With r2SCAN+U, we obtain for CaMn(CO3)2 (space group R-3) a maximum magnetic moment on an individual atom of 4.30 Bohr magnetons, a saturation magnetisation μ_0M_s of 0.00 T and an energy of the lowest non-ferromagnetic order relative to the ferromagnetic state of -2 meV per magnetic atom.